Simulation summary

Q: What does HSE06 give for the (100) surface of Be4B in P4/nmm (10.0 Å film)?
A: The work function φ is 4.9 eV.

Task: estimate the PET-MAD-S 1.6 (machine-learned potential) result for Be3Zn3SiGe5As12 in C2.
Answer: volume 21 Å³/atom

Task: estimate the HISS result for a Sn substitutional on Ni in ilmenite NiTiO3 in R-3, no. 148 (doped with 25% tin) (remark: not the ground state).
Answer: computed widest band gap in the vicinity of the Fermi level 2.877 eV, computed HOMO-LUMO gap 2.877 eV, total magnetic moment per cell 6 Bohr magnetons and maximum site-projected spin moment 1.781 Bohr magnetons

Q: What does r²SCAN give for the (10-10) surface of ScOsGe in P-62m (6.0 Å film)?
A: The γ_surf is 2.3 J m⁻².

Q: What does r2SCAN+rVV10 give for the (001) facet of ferberite (FeWO4) (9.8 Å slab)?
A: The conduction band minimum below the vacuum level is 5.3 eV.

Q: What does r²SCAN give for the (110) facet of Y3CoTe in P21/m, no. 11 (13.8 Å slab)?
A: The computed bandgap is 0.0 eV.

Q: What does HISS give for the (001) facet of LiBeN in P21/c, no. 14 (11.8 Å slab)?
A: The computed minimum direct band gap is 3.330 eV.

Task: estimate the optPBE-vdW result for a neutral missing Zr atom (site 1 of 3) in Zr5Cu3 in P4/mmm, no. 123 (Zr-rich limit, 32-atom supercell) (remark: doubtful: it includes the strain energy of another functional's geometry).
Answer: defect formation enthalpy ΔH_f 1.8 eV